Calculations on Cu2SiO4 [R-3] with r²SCAN+U yield a max. atomic moment of 0.73 Bohr magnetons, a saturation magnetisation μ_0M_s of 0.00 T and a FM stabilisation energy against the most favourable competing order of -2 meV per magnetic atom.

With r2SCAN meta-GGA, we obtain for CaCu3O4 [No. 223] a ρ of 5.74 g/cm³ and an E_coh of 4.54 eV per atom.

With r²SCAN+rVV10, we obtain for ScAg3GaBi3 [No. 8] a net magnetization of 0.00 μB per atom.

With r²SCAN+rVV10, we obtain for FeScAlCrTe6 [No. 11] a max. atomic moment of 3.40 Bohr magnetons, a saturation magnetisation μ_0M_s of 0.00 T and a FM stabilisation energy against the most favourable competing order of -90 meV per magnetic atom.